Calculated properties

Within ωB97X-D3(BJ), gaseous Ru(CO)(NH3)⁺ (quartet, cation of: ammine(carbonyl)ruthenium) (remark: a ground state's spin is unsure) is found to have a net Hirshfeld charge on the Ru atom of 0.62 e, a carbonyl ligand Hirshfeld charge q(CO) of 0.07 e, a Hirshfeld charge on the NH3 ligand of 0.31 e, a Hirshfeld spin on Ru of 2.96, a Hirshfeld ρ_s(CO ligand) of 0.02 and an ammine ligand spin population (Hirshfeld) of 0.03.
the gas-phase reaction NbCp(CO)4 → Nb(CO)4 + Cp was studied in ωB97M-V//PBE0-D3(BJ) (remark: not checked against measurements), where its enthalpy change for the reaction at 298 K equals 468.4 kJ/mol.
One Xe atom in hydrogenated amorphous silicon carbon nitride (SiCN:H) with 21 at.% H (model composition Si46N32C26H28) (lowest-energy site in one cell, centered 1.7 Å from the nearest atom of the pristine glass, shortest contact Xe–H 2.56 Å) was studied in PBE0-D3(BJ) on r²SCAN+rVV10 geometries (remark: not checked against measurements; the glass is a bond-switching model; bonds of the glass change; counted from a lower form of the glass), where its binding energy of the dissolved species in the host (free gas as zero, negative if bound) equals -0.35 eV.
Within HSE06 on r²SCAN geometries, a Zn atom (with a share of the trapped electrons; neighbours O at 1.93 and 1.96 Å; nearest metal In at 2.60 Å; 1.67 Å from the defect) at an O vacancy (charge 0; the missing O was bonded to 1 In, 1 Ga and 1 Zn; nearest metals Zn at 1.7 Å, In at 1.7 Å, Ga at 2.8 Å, In at 3.1 Å and Ga at 3.3 Å) in amorphous InGaZnO4 of low density (5.24 g/cm³) (remark: such values missed their lab check; a learned potential made the glass) is found to have an electric quadrupole interaction constant C_Q(⁶⁷Zn) of 44.5 MHz and an electric field gradient asymmetry parameter of 0.23.